Q: What does rMS-RPBEl give for HfZrSn2Se8 in P-1, #2 (remark: doubtful: it includes the strain energy of another functional's geometry)?
A: The ΔH_mix relative to HfSnSe4 (P-1) and ZrSnSe4 (P-1) is 0.128 meV per atom.